Calculated properties

r²SCAN+rVV10 predicts that Ca adatom on free-standing 1H-phase MoS$_2$ monolayer with three missing S columns about a single ring (remark: this method missed its lab check) has a ΔE$_{TS}$ for atom permeation, referenced to the gas-phase atom of -1.88 eV, a formation energy of the pass-through transition state, referenced to bulk Ca of 0.36 eV and a ΔE$_{TS}$ for passing through the sheet (ref. adatom on pristine sheet) of -0.11 eV.
HSE06-D3(BJ) on r²SCAN+rVV10 geometries predicts that one Si atom on free-standing monolayer h-BN with a single B vacancy (remark: r2SCAN+rVV10 missed the one such barrier measured; partly strain, at r2SCAN+rVV10's lattice constant) has an energy at the permeation saddle point (free-atom limit taken as zero) of -9.86 eV and an E$_{TS}$ for crossing the sheet vs an adatom on the pristine sheet of -9.08 eV.
rev-vdW-DF2 on r²SCAN+rVV10 geometries predicts that one Sc atom on free-standing monolayer 1T-HfS2 with two S vacancies, one in each face and as close as they can be (remark: the same calculation in r2SCAN+rVV10 missed its lab check) has a ΔE$_{TS}$ for atom permeation, referenced to the gas-phase atom of -3.03 eV and a ΔE$_{TS}$ for passing through the sheet (ref. adatom on pristine sheet) of 1.38 eV.
rev-vdW-DF2 on r²SCAN+rVV10 geometries gives one F atom on free-standing graphene with a single C vacancy whose 3 rim atoms are replaced by N (remark: r2SCAN+rVV10 missed the one such barrier measured; partly strain, at r2SCAN+rVV10's lattice constant) an energy at the permeation saddle point (free-atom limit taken as zero) of 1.03 eV, a saddle-point energy for passage through the sheet, referenced to ½ F$_2$ of 2.21 eV and an E$_{TS}$ for crossing the sheet vs an adatom on the pristine sheet of 2.92 eV.
rev-vdW-DF2 on r²SCAN+rVV10 geometries gives one Pb atom on free-standing monolayer 1T-PtSe2 with one Pt vacancy (remark: the same calculation in r2SCAN+rVV10 missed its lab check; the atom pulls one of the sheet's from its place) a ΔE$_{TS}$ for atom permeation, referenced to the gas-phase atom of -2.49 eV and a ΔE$_{TS}$ for passing through the sheet (ref. adatom on pristine sheet) of -0.83 eV.
r²SCAN+rVV10 predicts that a lone H atom on monolayer h-BN (free-standing) with an SW (5-7-7-5) defect (inequivalent top and bottom sides of the relaxed defect, top assigned to one of them by convention) (remark: r2SCAN+rVV10 missed the one such barrier measured; the atom heals the defect) has an energy at the permeation saddle point (free-atom limit taken as zero) of 0.35 eV, a saddle-point energy for passage through the sheet, referenced to ½ H$_2$ of 2.68 eV and an E$_{TS}$ for crossing the sheet vs an adatom on the pristine sheet of 0.42 eV.
rev-vdW-DF2 on r²SCAN+rVV10 geometries predicts that one H atom on free-standing single-layer 1H-MoS$_2$ bearing one top-face O-for-S substitution (remark: r2SCAN+rVV10 missed the one such barrier measured; partly strain, at r2SCAN+rVV10's lattice constant) has an energy at the permeation saddle point (free-atom limit taken as zero) of 0.10 eV, a saddle-point energy for passage through the sheet, referenced to ½ H$_2$ of 2.52 eV and an E$_{TS}$ for crossing the sheet vs an adatom on the pristine sheet of 0.88 eV.
RPBE on r²SCAN+rVV10 geometries gives single Cd atom on suspended single-layer 1T-SnS$_2$ with one V_S in the top face (remark: the same calculation in r2SCAN+rVV10 missed its lab check; may not be converged) a ΔE$_{TS}$ for atom permeation, referenced to the gas-phase atom of 1.07 eV and a ΔE$_{TS}$ for passing through the sheet (ref. adatom on pristine sheet) of 0.45 eV.
rev-vdW-DF2 on r²SCAN+rVV10 geometries gives lone Sn atom on a free-standing 1H-MoS$_2$ sheet, one layer thick, with Re substituting for one Mo (remark: the same calculation in r2SCAN+rVV10 missed its lab check) a ΔE$_{TS}$ for atom permeation, referenced to the gas-phase atom of 3.93 eV and a ΔE$_{TS}$ for passing through the sheet (ref. adatom on pristine sheet) of 5.14 eV.
rev-vdW-DF2 on r²SCAN+rVV10 geometries gives one Re atom on a free-standing GaS monolayer missing one S atom from its upper face (remark: the same calculation in r2SCAN+rVV10 missed its lab check; the top is a crossing of two electronic states; the highest hop lies on one face, not in the crossing) a ΔE$_{TS}$ for atom permeation, referenced to the gas-phase atom of -0.45 eV and a ΔE$_{TS}$ for passing through the sheet (ref. adatom on pristine sheet) of -0.18 eV.
HSE06+rVV10 on r²SCAN+rVV10 geometries gives Ti adatom on freestanding pristine 1H-WSe$_2$ monolayer, biaxially stretched by 2% (remark: the same calculation in r2SCAN+rVV10 missed its lab check) a ΔE$_{TS}$ for atom permeation, referenced to the gas-phase atom of -0.89 eV.
rev-vdW-DF2 on r²SCAN+rVV10 geometries gives one Nb atom on free-standing monolayer 1H-MoSe2 with one Se vacancy in the upper face (remark: the same calculation in r2SCAN+rVV10 missed its lab check; the highest hop lies on one face, not in the crossing) a ΔE$_{TS}$ for atom permeation, referenced to the gas-phase atom of -2.04 eV and a ΔE$_{TS}$ for passing through the sheet (ref. adatom on pristine sheet) of 0.43 eV.
rev-vdW-DF2 on r²SCAN+rVV10 geometries gives one B atom on free-standing pristine monolayer 1H-MoS2 (remark: r2SCAN+rVV10 missed the one such barrier measured; the top may be in a higher spin state; the top is a crossing of two spin states, not a saddle; partly strain, at r2SCAN+rVV10's lattice constant) an energy at the permeation saddle point (free-atom limit taken as zero) of -1.96 eV.
HSE06-D3(BJ) on r²SCAN+rVV10 geometries gives one Cl atom on free-standing pristine monolayer 1H-WSe2 (remark: r2SCAN+rVV10 missed the one such barrier measured; bonds of the sheet break open; new bonds form within the sheet; partly strain, at r2SCAN+rVV10's lattice constant) an energy at the permeation saddle point (free-atom limit taken as zero) of 5.44 eV and a saddle-point energy for passage through the sheet, referenced to ½ Cl$_2$ of 6.76 eV.
HSE06-D3(BJ) on r²SCAN+rVV10 geometries gives one Br atom on free-standing graphene with a divacancy whose 4 rim atoms each carry one H (remark: r2SCAN+rVV10 missed the one such barrier measured; partly strain, at r2SCAN+rVV10's lattice constant) an energy at the permeation saddle point (free-atom limit taken as zero) of 3.73 eV, a saddle-point energy for passage through the sheet, referenced to ½ Br$_2$ of 4.88 eV and an E$_{TS}$ for crossing the sheet vs an adatom on the pristine sheet of 4.31 eV.